compound, system, method, remark, net Ni growth per cycle (100 °C) [atoms/nm²]
"Ni(111) substrate under thermal ALD of Ni (Ni(Me-amd)2 dose, then O2, then NH3)", "doses: 10 Pa for 2 s then 100 Pa for 10 s then 100 Pa for 10 s, with 5 s purges, Me-amd: N,N'-dimethylacetamidinate", a mean-field microkinetic model on optB88-vdW//rev-vdW-DF2 (worse than guessing on published processes), "this model missed its lab check; the model has no sink for the precursor's carbon, so any that stays limits growth; saturation is unsure, as dense layers rebuild the surface; no growth of Ni, with solid NiO favoured; that may be false, as this functional puts deposition too far uphill", 0.00